{"formula": "Al2LaCaSi2", "sg": "#164", "case": "Zr-for-Ca substitution (Zr(Ca)), 1 in 4", "xc": "LDA+SOC", "density of states within about 0.4 eV of the Fermi energy [states/eV per atom]": 0.377}
{"formula": "Pt7In", "sg": "Fm-3m", "xc": "r²SCAN+SOC", "density of states within about 0.4 eV of the Fermi energy [states/eV per atom]": 0.930}
{"formula": "Pd3Ag13", "sg": "Amm2", "xc": "DFT (LDA)", "density of states within about 0.4 eV of the Fermi energy [states/eV per atom]": 0.264}
{"formula": "Cu2BaSi", "sg": "#59", "xc": "DFT-r2SCAN", "density of states within about 0.4 eV of the Fermi energy [states/eV per atom]": 0.376}